Calculated properties

Crystal, Symmetry, Functional, Result
Cu3TeO3Cl3, P-1, r2SCAN, nearest-neighbour bond length d(O–Te) 1.89 Å; nearest-neighbour bond length d(Cu–O) 1.93 Å; nearest-neighbour bond length d(Cu–Cl) 2.24 Å
PbBa2Te3, Immm, r²SCAN shifted to the HSE06 gap+SOC, index of refraction along a at a wavelength of 589 nm 3.65; refractive index n along [010] at λ = 589 nm 4.54; refractive index nc at 589 nm 3.43
Co2SrSi2, Cmcm, r2SCAN, average atomic basin volume of strontium from Bader analysis 19.7 Å³; average atomic basin volume of cobalt from Bader analysis 16.6 Å³; average atomic basin volume of silicon from Bader analysis 19.4 Å³
BaNiP2O8, C2/m, r²SCAN+U, elastic constant C44 45.6 GPa; elastic constant C55 44.6 GPa; elastic constant C66 54.8 GPa; elastic constant C15 -20.0 GPa; elastic constant C25 -11.5 GPa; elastic constant C35 -17.8 GPa
In2CrPuO8, Cmmm, r2SCAN, effective mass of electrons 2.80 m_0
HfFe4As2, P42/mnm, r2SCAN, μ_Hf -0.20 μB; μ_Fe 2.59 μB
CsRb2PuBr5, Immm, r²SCAN+rVV10, theoretical Eg^SOC 0.00 eV
AlCrRu2, P4/mmm, r2SCAN, ħω_p 3.59 eV; rms band velocity at the Fermi level 3.94 ×10⁵ m/s; product of electrical resistivity ρ and carrier mean free path λ 17.4 ×10⁻¹⁶ Ω m²; lowest plasma frequency ωp 1.08 eV; max. plasma freq. 4.33 eV; ρλ product along the best axis 11.9 ×10⁻¹⁶ Ω m²